compound	case	method	remark	Gibbs energy rise at 25 °C (between the two points that set ωB97M-V's barrier) [kJ/mol]
the aqueous cleavage of the Si-N bond of Si(NH2)(OH)2-NHSiH3 (a cluster model of silicon nitride) by OH⁻ with N(CH3)4⁺	3 further explicit waters, etchant at 1 mol/L, its parts already together, associative path	B3LYP-D4/C-PCM	this method missed its lab check; probably overstates the barrier, as another protonated group would leave first; ωB97M-V's Si-N barriers are far below those from measured etch rates	56.1
aqueous Si–O scission in a SiF3-OSi(OH)3 cluster used to model SiO2 (H2O as the attacking species, F⁻ as the assisting anion)	microsolvated by 3 extra waters, 1 mol/L etchant, associative route	B3LYP-D4/C-PCM	this method missed its lab check; another of the molecules may react from a side branch more easily	45.7
HF2⁻ attack on Si(OSiH3)(SiH3)2–H (molecular model of native silicon oxide) in water with rupture of the Si–H bond	microsolvated by 3 extra waters, 1 mol/L etchant, associative route	B3LYP-D4/C-PCM	this method missed its lab check	84.4
HF2⁻-induced rupture of the Si–H bond of SiH2(OH)-H in aqueous media	microsolvated by 3 extra waters, 1 mol/L etchant, associative route	B3LYP-D4/C-PCM	this method missed its lab check	68.0
Si-C cleavage by H3PO4(aq) in Si(OH)2F-CH2SiH3 (cluster model for SiC or SiCO)	microsolvated by 3 extra waters, 1 mol/L etchant, associative route	B3LYP-D4/C-PCM	this method missed its lab check	170.9
Ga–P bond oxidation in Ga(OH)2(H2O)-PH2 (GaP cluster model) by aqueous Cl2	3 additional explicit water molecules, 1 M etchant, stepwise oxidation	B3LYP-D4/C-PCM	this method missed its lab check; rough, as its top isn't a saddle; the metal has fewer neighbors than in many solids, so may react far more easily than its film; the metal may hold too few waters; ωB97M-V's barriers on metals are below measured ones	-2.8
breaking of the Hf-O bond by H3PO4(aq) in hafnium silicate modeled as the cluster HfF3-OSi(OH)3	plus 3 explicit H2O, etchant conc. 1 M, route beginning with attachment of the incoming group to the metal	B3LYP-D4/C-PCM	this method missed its lab check; the metal has fewer neighbors than in many solids, so may react far more easily than its film; the metal may hold too few waters; ωB97M-V's barriers on metals are below measured ones; forms with a further bridge, which can be much lower, were left out	49.3
the aqueous cleavage of the Si-O bond of Si(CH3)(OH)2-OSiH3 (a cluster model of a low-k organosilicate) by H3PO4	2 further explicit waters, etchant at 1 mol/L, associative path	B3LYP-D4/C-PCM	this method missed its lab check	76.7
oxidation of the Ge–Si bond in GeH(OH)2-SiH3 (a cluster model of SiGe) by aqueous H2O2 in the presence of HF	3 additional explicit water molecules, 1 M preassociated etchant, stepwise oxidation	B3LYP-D4/C-PCM	this method missed its lab check; B3LYP-D4 and ωB97M-V disagree, so the saddle may be misplaced; ωB97M-V's barriers for Ge and SiGe are far above those from measured etch rates	41.8
wet-etch reaction in which aqueous F⁻ breaks the Si-Si bond of silicon modeled as a Si(SiH3)(OH)2-SiH3 cluster	cluster-continuum, 1 added explicit waters, etchant at 1 M, addition–elimination via an adduct	B3LYP-D4/C-PCM	this method missed its lab check; with so few waters the barrier may be far off	32.2
the aqueous cleavage of the Si-O bond of Si(OH)2F-OSiH3 (a cluster model of SiO2) by HF	1 further explicit water, etchant at 1 mol/L, associative path	B3LYP-D4/C-PCM	this method missed its lab check	69.7
the aqueous cleavage of the Sc-O bond of Sc(OH)F(H2O)-OSc(OH)2(H2O) (a cluster model of Sc2O3) by H3PO4	3 further explicit waters, etchant at 1 mol/L, a path on which the metal first binds the new group	B3LYP-D4/C-PCM	this method missed its lab check; the metal has fewer neighbors than in many solids, so may react far more easily than its film; the metal may hold too few waters; ωB97M-V's barriers on metals are below measured ones; forms with a further bridge, which can be much lower, were left out	58.2
the aqueous cleavage of the Si-N bond of Si(NH2)2(OH)-NHSiH3 (a cluster model of silicon nitride) by HF2⁻	4 further explicit waters, etchant at 1 mol/L, associative path	B3LYP-D4/C-PCM	this method missed its lab check; probably overstates the barrier, as another protonated group would leave first; ωB97M-V's Si-N barriers are far below those from measured etch rates	62.8
the aqueous cleavage of the Zn-Se bond of Zn(OH)(H2O)2-SeH (a cluster model of ZnSe) by H3PO4	3 further explicit waters, etchant at 1 mol/L, a path on which the metal first binds the new group	B3LYP-D4/C-PCM	this method missed its lab check; the metal has fewer neighbors than in many solids, so may react far more easily than its film; the metal may hold too few waters; ωB97M-V's barriers on metals are below measured ones	61.2
the aqueous oxidation of the Si-Ge bond of SiH(GeH3)2-GeH3 (a cluster model of SiGe) by H2SO5	3 further explicit waters, etchant at 1 mol/L, its parts already together, one-step oxidation	B3LYP-D4/C-PCM	this method missed its lab check; ωB97M-V's barriers for Ge and SiGe are far above those from measured etch rates	126.9
the aqueous oxidation of the Si-H bond of SiH-H on an edge of a ten-atom cage cut from silicon and capped with H, as on a (100) face (a cluster model of silicon) by H2O2 with HCl	3 further explicit waters, etchant at 1 mol/L, its parts already together, one-step oxidation	B3LYP-D4/C-PCM	this method missed its lab check	110.8
In–O bond cleavage in InCl2(H2O)-OIn(OH)2(H2O) (a cluster model of In2O3) by H2O2 in aqueous solution with the reagent's O–O bond left intact	plus 3 explicit H2O, etchant conc. 1 M, route beginning with attachment of the incoming group to the metal	B3LYP-D4/C-PCM	this method missed its lab check; the metal has fewer neighbors than in many solids, so may react far more easily than its film; the metal may hold too few waters; ωB97M-V's barriers on metals are below measured ones; forms with a further bridge, which can be much lower, were left out	31.3
cleavage of the Si–Si bond in the Si cluster model Si(SiH3)(OH)2-SiH3 by HF in water	microsolvated by 6 extra waters, 1 mol/L etchant, associative route	B3LYP-D4/C-PCM	this method missed its lab check; rough, as its top isn't a saddle	79.4
Hf-O bond of Hf(OH)3-OZr(OH)3 (model cluster of doped or mixed HfO2) cleaved in water by HCl	route starting with metal binding of the new group, in 1 M pre-associated etchant with 3 extra explicit solvent waters	B3LYP-D4/C-PCM	this method missed its lab check; the metal has fewer neighbors than in many solids, so may react far more easily than its film; the metal may hold too few waters; ωB97M-V's barriers on metals are below measured ones; forms with a further bridge, which can be much lower, were left out	48.7
the aqueous cleavage of the Ge-Si bond of GeH3-SiH3 (a cluster model of SiGe) by F⁻ with NH4⁺	3 further explicit waters, etchant at 1 mol/L, its parts already together, direct path with no adduct	B3LYP-D4/C-PCM	this method missed its lab check; rough, as its top isn't a saddle; ωB97M-V's barriers for Ge and SiGe are far above those from measured etch rates	180.7
the aqueous cleavage of the Si-H bond of Si-H at a corner of a ten-atom cage cut from silicon and capped with H, as on a (111) face (a cluster model of silicon) by HF with H3O⁺	3 further explicit waters, etchant at 1 mol/L, its parts already together, direct path with no adduct	B3LYP-D4/C-PCM	this method missed its lab check	160.8
the aqueous oxidation of the Si-H bond of Si-H at a corner of a ten-atom cage cut from silicon and capped with H, as on a (111) face (a cluster model of silicon) by H2SO5	3 further explicit waters, etchant at 1 mol/L, its parts already together, one-step oxidation	B3LYP-D4/C-PCM	this method missed its lab check; B3LYP-D4 and ωB97M-V disagree, so the saddle may be misplaced	97.3
the aqueous cleavage of the Si-N bond of Si(OH)3-NHSiH3 (a cluster model of silicon nitride) by OH⁻	2 further explicit waters, etchant at 1 mol/L, associative path	B3LYP-D4/C-PCM	this method missed its lab check; ωB97M-V's Si-N barriers are far below those from measured etch rates	73.2
the aqueous cleavage of the Zr-O bond of Zr(OH)3-OZr(OH)3 (a cluster model of ZrO2) by HF	2 further explicit waters, etchant at 1 mol/L, a path on which the metal first binds the new group	B3LYP-D4/C-PCM	this method missed its lab check; the metal has fewer neighbors than in many solids, so may react far more easily than its film; the metal may hold too few waters; ωB97M-V's barriers on metals are below measured ones; forms with a further bridge, which can be much lower, were left out	61.6